amorphous Ga-Zn oxide (Ga:Zn = 2:1), Zn atom (bonded to 4 O; to 5 O without the defect; 2.41 Å from the defect) at an O vacancy (charge +2; the missing O was bonded to 2 Ga and 2 Zn; nearest metals Ga at 2.1 Å, Ga at 2.3 Å, Zn at 2.4 Å, Zn at 2.7 Å and Ga at 3.6 Å) by r2SCAN (remark: not checked against measurements; a learned potential made the glass; without the cell's charged background, about 0.2 eV higher per unit of positive charge; with the core hole its sign may differ) → initial-state Zn 1s binding-energy shift (relative to its element's mean in the defect-free film) 0.51 eV, initial-state Zn 1s binding-energy shift (relative to the same atom without the defect) 0.39 eV
wurtzite aluminum nitride, Ge_Al-B_Al, charge 0, spin 1/2, about C1 symmetry, nucleus: N with 3 Al at 1.85 to 1.89 Å and 1 Ge at 2.03 Å, 2.03 Å from the atom with the most spin by HSE06 (remark: this charge is never the stable one) → principal ¹⁴N hyperfine value (smallest in size) 74.2 MHz, principal ¹⁴N hyperfine value (middle in size) 74.5 MHz, principal ¹⁴N hyperfine value (largest in size) 97.7 MHz, core-polarization part of the isotropic ¹⁴N hyperfine coupling -6.55 MHz
nitrogen substituting for oxygen together with added hydrogen near the amorphous HfO2/amorphous In3GaZn2O8 interface, distance from interface 1 into the amorphous In3GaZn2O8: 6.4 Å by HSE06 (remark: one site in one model; includes a wider rearrangement of the stack; its depth differs with its charge; the passivant doesn't stay bonded at the defect; not checked against measurements) → passivation reaction energy (negative if exothermic) exchanging atoms with H2 molecules (Fermi level at mid-gap of amorphous In3GaZn2O8) -1.64 eV
first transition state in the aqueous cleavage of the Si-Si bond of SiH(SiH3)F-SiH3 (a cluster model of silicon) by water (helped by NH3), 3 further explicit waters, etchant at 1 mol/L, associative path; at this point: Si-O forms and H transfer by B3LYP-D4/C-PCM → Si-Si distance (bond to the leaving group) 2.355 Å, magnitude of the imaginary frequency 775 cm-1, Si-O distance (forming bond) 1.970 Å, angle between the forming bond and the bond to the leaving group 93 degrees
disilicon dinitride oxide, N PKA, sinoite-type, c < b < a setting, 3-coordinated by Si, 200-atom cell, T = 0 K, PKA direction ~3° from [100], 59° from the closest bond direction, passing 1.1 Å from the O atom 2.5 Å ahead, one run, E_PKA = 18.8 eV by r2SCAN (remark: not checked against measurements) → energy stored in the relaxed damage 10.40 eV
0°-aligned MgBr2-on-GaSe heterobilayer with AbbA-BcA stacking order, stacking order: bottom → top, anions: uppercase, in-plane lattices: strained to match by HSE06 on r2SCAN+rVV10 geometries (remark: not checked against measurements) → calculated band gap 2.79 eV
Pmc21 MgZnO2 doped with 1.3×10^21 cm^-3 Nb on Mg sites (6.25% substitution), neutral dopants arranged periodically in an ordered alloy, fixed undoped r2SCAN cell, without spin-orbit interaction by LAK on r2SCAN geometries (remark: the same calculation in HSE06 missed its lab check) → rise of the absorption edge (undoped host with as many electrons in rigid bands) 1.094 eV, optical effective mass (undoped host with as many electrons in rigid bands) 0.505 m_e, unscreened plasma energy (undoped host with as many electrons in rigid bands) 1.90 eV
loss of one H atom from adsorbed CH2CH(CH)O to the Rh(100) surface, leaving CHCH(CH)O* and H* by harmonic transition-state theory on r2SCAN+rVV10//rev-vdW-DF2 (remark: the same calculation in rev-vdW-DF2 missed its lab check on barriers) → log10 of the forward rate constant in s⁻¹ (200 °C) 7.9, log10 of the forward rate constant in s⁻¹ (300 °C) 8.9, log10 of the forward rate constant in s⁻¹ (400 °C) 9.5, log10 of the backward rate constant in s⁻¹ (300 °C, per site at unit coverages) 7.7
amorphous Ga-Zn oxide (Ga:Zn = 5:1), Ga atom (bonded to 5 O at 1.82 to 2.06 Å), defect-free, quenched sample 8 by r2SCAN with semicore states (remark: such values missed their lab check; a learned potential made the glass) → quadrupole coupling C_Q of ⁷¹Ga 16.2 MHz
reaction cyclo[C(CH3)(Si)CHCHCHCH]* → (MeCp)* + Si* on Si-terminated ZrSi2(021) (axes c < a < b) by harmonic transition-state theory on optB88-vdW//rev-vdW-DF2 (remark: the same calculation in rev-vdW-DF2 missed its lab check on barriers) → log10 of the forward rate constant in s⁻¹ (200 °C) 9.4, log10 of the forward rate constant in s⁻¹ (300 °C) 9.9, log10 of the forward rate constant in s⁻¹ (400 °C) 10.2, log10 of the backward rate constant in s⁻¹ (300 °C, per site at unit coverages) 7.0
α-cristobalite SiO2(101) surface with 4.9 single silanol groups per nm², band of the O-H stretch of OH bonded to Si (the lower in wavenumber of 2 such; one mode per cell) at the reacting site after the step Zn-O-H* + HfCl4 → Zn-O-HfCl3* + HCl (earlier: ZnMe2 binds at O-H and loses Me as CH4, then H2O replaces the grafted group's Me with OH, releasing CH4), simulation cell of 1.6 nm² by rev-vdW-DF2 (remark: the product may have lower forms) → mean length of the stretching bonds 0.975 Å
H-covered Ge(110) with one adatom bound to each topmost Ge, etch step H(g) → H (on the site's own Ge), with the surface's Ge-Ge parted (the first reaction of H• near the Ge-Ge chain bond of (*Ge)(*GeH)2GeH), in-plane cell area of 1.36 nm² by HSE06-D3(BJ)//r2SCAN+rVV10 (remark: its k-points omit Γ, so the gap may be too wide) → calculated gap of the thin slab with its surface states (before the step) 2.47 eV, highest occupied level of the slab (before the step, relative to vacuum) -5.13 eV, lowest unoccupied level of the slab (before the step, relative to vacuum) -2.66 eV, calculated gap of the thin slab with its surface states (with the products adsorbed) 1.16 eV
Al2SbAs in P-4m2, Ru_Al, alloy with ordered site occupancies by HSE06 → distance from the Ru atom to its nearest neighbour, As (charge +1) 2.39 Å, displacement of the Ru atom from the lattice site (charge +1) 0.10 Å, distance from the Ru atom to its nearest neighbour, As (charge 0) 2.42 Å, displacement of the Ru atom from the lattice site (charge 0) 0.21 Å, distance from the Ru atom to its nearest neighbour, As (charge -1) 2.41 Å, displacement of the Ru atom from the lattice site (charge -1) 0.35 Å
product complex of the vapor-phase ligand redistribution RuHCl(CO)3 + SiH4 → RuH2(CO)3 + SiH3Cl, singlet state by ωB97M-V//ωB97X-D3(BJ) (remark: not checked against measurements) → enthalpy at 298 K relative to the separated reactants -99.0 kJ/mol
purple plague in Fm-3m, freestanding 2.9-nm-thick (100)-oriented thin film, 19 atomic layers, Al-terminated on both sides, T = 300 K, transport along [011] by PBEsol + non-self-consistent spin-orbit coupling on rescaled r2SCAN geometries (remark: not checked against measurements) → ballistic conductance per width 23.4 G₀/nm, ballistic conductance per cross-sectional area 0.625 ×10¹⁵ S/m², ratio to the bulk's ballistic conductance per area 0.940, ratio to the bulk's conductivity (at the same constant relaxation time) 0.683
otherwise clean Si0.25Ge0.75(001)-2×1, band of the bend of SiH bonded to two Ge and Si (the lower in wavenumber of 2 such; one mode per cell) at the reacting site before the step H* + H* → H2(g) (at neighbouring atoms of two dimers in one row (Si-H and Si-H)), simulation cell of 2.5 nm² by PBEsol (remark: not checked against measurements; rough, from few k-points) → infrared intensity (per cell, summed over both in-plane directions) 73 km/mol
a-In–Ga–Zn–O with cation ratio In:Ga:Zn = 1:3:6, O atom (bonded to 1 Ga and 2 Zn; 2.71 Å from the defect) at an O vacancy with one H 3.6 Å away (charge -1; as H on metal; the missing O was bonded to 4 Zn; the metals nearest to the vacant site are Zn at 1.6 Å, In at 1.6 Å, Zn at 1.9 Å, Zn at 3.3 Å and Zn at 3.5 Å) by r2SCAN (remark: such values missed their lab check; a learned potential made the glass; metals trap two of the electrons, and in HSE06 such forms are almost never as stable as charge +1) → quadrupole coupling C_Q of ¹⁷O 4.34 MHz, field-gradient asymmetry η 0.10
Si on Ga's site with added H near the interface of Al2O3 on GaN(0001), depth 3.5 Å in the GaN, Ga-polar (0001) face against Al2O3, interface 1 by r2SCAN (remark: one site in one model; not checked against measurements) → binding energy (positive if bound) relative to interstitial H 5.1 Å into the GaN (Fermi level at the CBM of GaN) 0.67 eV
gas-phase ion-pair formation e⁻ + Te(NEtMe)2 → Te(NEtMe)⁻ + NEtMe⁺ (rearranged) + e⁻ by PBE0-D3(BJ)//ωB97X-D3(BJ) (remark: not checked against measurements) → thermochemical threshold energy at 0 K 5.34 eV
amorphous-phase SrTiO3, reaction Sr-O + NH3 → Sr-NH2 + H-O of one molecule with one Sr-O bond, at one 2.61 Å bond picked for a low product, with the attacked Sr bonded to 8 O, and the leaving O to 1 Ti and 3 Sr at angles of 87°, 104° and 159° to the bond, at the transition state by r2SCAN+rVV10 (remark: a learned potential made the glass; other bonds change too; the attacked bond doesn't fully break) → imaginary wavenumber with the rest of the glass held still 897 cm-1, distance from the attacked Sr to the leaving O 2.68 Å, distance from the attacked Sr to the molecule's N 2.79 Å, distance from the molecule's N to the transferred H 1.30 Å, distance from the leaving O to the transferred H 1.23 Å
reaction N2H4* → 2 NH2* on Ru(0001) precovered with 1.3 dmpd per nm², 1.59 nm² cell, dmpd: 2,4-dimethylpentadienyl by RPBE//rev-vdW-DF2 (remark: the clean surface's cell may differ in width) → energy of the transition state less that on the clean surface, both relative to the gas 0.32 eV
Si(100)-(2×1), with one H on each dimer atom, band of the rock of CH3 bonded to Al (the higher in wavenumber of 2 such; one mode per cell) at the reacting site after the step Si-H* + AlMe3 → Si-AlMe2* + CH4, 1.2 nm² cell by PBEsol (remark: the product may have lower forms) → harmonic wavenumber 706 cm-1
Ta2AlC in P63/mmc, vacancy-mediated migration of K, on the Al sublattice, in a pair with one Al vacancy by optB86b-vdW on r2SCAN geometries (remark: not checked against measurements) → solute-vacancy binding energy (positive if they attract) 0.43 eV
gas-phase dissociative ionization e⁻ + Fe(CO)3(thf) → Fe(CO)2(thf) + CO⁺ + 2 e⁻, thf: tetrahydrofuran by PBE0-D3(BJ)//ωB97X-D3(BJ) (remark: not checked against measurements) → thermochemical threshold energy at 0 K 15.48 eV
monoclinic zirconia, N_O-N_O, lowest formation energy configuration for each q by r2SCAN (remark: not checked against measurements) → transition level above valence band (+4/+3) 0.85 eV, pressure coefficient of the transition level's height above the valence band (+4/+3) -19 meV/GPa, pressure coefficient of the transition level's depth below the conduction band (+4/+3) 19 meV/GPa
interstitially incorporated H close to where an amorphous Al2O3 film meets a single layer of MoS2, amorphous Al2O3 layer, 5.7 Å away from interface 2, bonded to 1 oxygen when the charge is +1 and to 2 aluminum when it is -1 by HSE06+D3(BJ) (remark: one site in one model; its depth differs with its charge) → net spin moment (charge state +1) 0.00 μB, length of the H atom's shortest bond, to O (charge state +1) 0.964 Å, intrinsic atomic orbital (IAO) charge of the H atom (charge state +1) 0.37 e
gaseous BCl2(NCO), name: dichloro(isocyanato)borane by binary-encounter-Bethe (BEB) theory on G0W0 levels//ωB97X-D3(BJ) (remark: not checked against measurements) → total electron-impact ionization cross section at 12 eV 0.0177 Å², total electron-impact ionization cross section at 15 eV 1.10 Å², total electron-impact ionization cross section at 20 eV 3.71 Å², total electron-impact ionization cross section at 30 eV 7.78 Å², total electron-impact ionization cross section at 50 eV 11.4 Å², total electron-impact ionization cross section at 70 eV 12.3 Å²
amorphous In-Ga mixed oxide with a molar In-to-Ga ratio of 1:2, Ga atom (with a share of the trapped electrons; neighbours O at 1.92, 1.94, 2.04 and 2.21 Å; nearest metal Ga at 2.64 Å; 1.66 Å from the defect) at an O vacancy (charge 0; the missing O was bonded to 1 In and 3 Ga; nearest metals Ga at 1.6 Å, Ga at 1.7 Å, Ga at 2.3 Å, In at 2.7 Å and Ga at 3.2 Å) by HSE06 ΔSCF on r2SCAN geometries (remark: not checked against measurements; a learned potential made the glass) → core-level Ga 2p binding-energy shift (relative to its element's mean in the defect-free film) -0.38 eV
hydroxylated rutile-phase SnO2(110) with 4.7 on-top OH and 4.7 bridging OH per square nanometre, surface O atom (bonded to H and Sn, and to Sn of the adsorbate; donating an H bond to O; 0.1 Å above the adsorbate-free surface's top heavy atom) beside the adsorbed product of the step (O)2Sn(NMe2)2* + H2O → (O)2Sn(NMe2)(OH)* + HNMe2 (earlier: Sn(NMe2)4 binds at O-H and loses NMe2 as HNMe2, then the grafted group loses NMe2 as HNMe2 to another O-H), adsorption density 0.78 nm⁻² by r2SCAN ΔSCF on r2SCAN+rVV10 geometries (remark: its lab check passed, but had no case like this; one NMe2 had taken a further hydrogen beforehand, which the equation doesn't show; the product may have lower forms) → core-level O 1s binding energy (from the vacuum level of the adsorbate-free surface, calibrated to one measured line) 537.14 eV, core-level O 1s binding-energy shift (relative to the substrate's own line) 1.14 eV, initial-state part of the O 1s shift (relative to the substrate's own line) 0.62 eV, final-state (screening) part of the O 1s shift (relative to the substrate's own line) 0.52 eV
Mg-substituted 4H-SiC (P63mc, 2.78% of C atoms replaced, dopant density 1.3×10²¹ cm⁻³), periodic array of neutral dopants, site beside 4 Si (quasi-cubic), at the undoped r2SCAN lattice, site symmetry 1, no spin-orbit coupling by HSE06 on r2SCAN geometries (remark: not checked against measurements; another form is close in energy, and other methods may prefer it) → shift of the valence band edge on doping (aligned at the host's cores) -0.132 eV, spectral weight kept by the valence band edge 87 %, share of the valence band edge on Mg 0.2 %, shift of the conduction band edge on doping (aligned at the host's cores) 0.169 eV, spectral weight kept by the conduction band edge 64 %, share of the conduction band edge on Mg 1.9 %
amorphous Ta2O5 with 4.7 OH per nm², O atom (in C4H14N2OZr; bonded to H and Zr; accepting an H bond from O, donating an H bond to O) of the adsorbed product of the step O-Zr(NMe2)3* + H2O → O-Zr(NMe2)2(OH)* + HNMe2 (earlier: Zr(NMe2)4 binds at O-H and loses NMe2 as HNMe2), coverage 0.79 per nm² by PBEsol ΔSCF on r2SCAN+rVV10 geometries (remark: not checked against measurements; one small patch, and a learned potential made the glass; the surface is metastable, as it has a lower form; one NMe2 had taken a further hydrogen beforehand, which the equation doesn't show; the product may have lower forms) → core-level O 1s binding-energy shift (relative to O bonded to 2 H in gaseous H2O) -3.86 eV
amorphous-phase GeSe, reaction Ge-Ge + NH3 → Ge-NH2 + H-Ge of one molecule with one Ge-Ge bond, at one representative 2.64 Å bond, attacked Ge coordinated to 2 Se and 1 Ge, leaving Ge coordinated to 2 Se and 2 Ge at 109°, 111° and 131° to that bond by r2SCAN+rVV10 (remark: this method missed its lab check on reaction energies; a learned potential made the glass; other bonds change too; includes a lasting rearrangement of the glass) → reaction energy (from the free gas and the empty glass, negative if favourable) 1.93 eV